formula & symmetry & theory & 1D u_rms(Lu) at 298 K [Å] & 1D u_rms(Y) at 298 K [Å] & 1D u_rms(O) at 298 K [Å] \\
\hline
LuY3O6 & C2, No. 5 & r2SCAN meta-GGA & 0.061 & 0.063 & 0.074 \\